Calculated properties

Q: What does DFT-HSE06 give for RbGeO6I (P312)?
A: The theoretical largest gap near EF is 4.754 eV and the theoretical energy gap between occupied and unoccupied states is 4.754 eV.

Task: estimate the DFT-PBEsol result for Ti3Zr2C2N3 (C2/m).
Answer: electronic density of states near the Fermi level (within about 0.4 eV) 0.319 states/eV per atom

Q: What does DFT-HSE06 give for Ga substituting for Pb (next to 1 S and 5 Te) in Pb6STe5 (P-1) (1 in 12)?
A: The theoretical largest gap near EF is 0.362 eV and the theoretical energy gap between occupied and unoccupied states is 0.000 eV.

Task: estimate the LDA+U result for Cs2CdNiF6 (Fm-3m) (remark: not the ground state).
Answer: largest local spin magnetic moment μ_spin 1.777 μ_B

Task: estimate the DFT-PBEsol result for a BaPdSiGe2(100) slab (I4mm) (9.0 Å film).
Answer: electronic density of states near the Fermi level (within about 0.2 eV) 0.444 states/eV per atom

Task: estimate the DFT-r2SCAN result for a HfTiCu(110) slab (I4mm) (8.6 Å film).
Answer: ⟨dNN⟩ 2.595 Å, vertical distance between the film's topmost and bottommost nuclei 6.445 Å and minimum nearest-neighbour distance 2.508 Å

Q: What does DFT-PBEsol give for Hf2AgPdCu2 (I4/mmm)?
A: The electronic density of states near the Fermi level (within about 0.4 eV) is 0.394 states/eV per atom, the Hill shear modulus is 55.19 GPa, the E_Hill is 148.2 GPa, the ω_max(Γ) of the simulation cell is 197.8 cm⁻¹, the energy of mixing ΔE_mix (reference states: HfPdCu and HfAgCu, both in space group P4/mmm) is -19.81 meV atom⁻¹ and the ν (Hill average) is 0.343.

Q: What does DFT-r2SCAN give for LaScV2O8 (I-4m2)?
A: The ΘD (elastic) is 454.9 K.

Task: estimate the HSE06@PBE result for a matlockite-type BaFI(100) slab (11.5 Å film).
Answer: ionization potential 5.77 eV

Task: estimate the r2SCAN+SOC result for a CaY8(110) slab (I4/mmm) (15.0 Å film) (remark: doubtful: it includes the strain energy of another functional's geometry).
Answer: E_surf 1.08 J/m²

Task: estimate the DFT-r2SCAN result for a (100) film of PdCuGa (about 8 Å thick, with Ag for the outermost Cu) (remark: doubtful).
Answer: electronic density of states near the Fermi level (within about 0.2 eV) 0.438 states/eV per atom

Q: What does DFT-PBEsol give for a TlAsF6(11-20) slab (R-3) (11.3 Å film)?
A: The E_surf is 0.07 J/m².

Task: estimate the DFT-r2SCAN result for Ge substituting for Al in CoAl2 (P4/mmm) (1 in 16).
Answer: substitution energy 0.64 eV

Q: What does DFT-HSE06 give for a Sc3Ga2N5(010) slab (Immm) (6.7 Å film)?
A: The ionization potential is 4.57 eV.

Task: estimate the DFT-PBEsol result for an YNiF5(110) slab (C2/c) (10.1 Å film) (remark: not the ground state).
Answer: ionization potential 6.97 eV

Q: What does optB88-vdW give for TaNb2Al9 (C2/m) (remark: doubtful: it includes the strain energy of another functional's geometry)?
A: The formation energy from the elements is -0.37 eV atom⁻¹.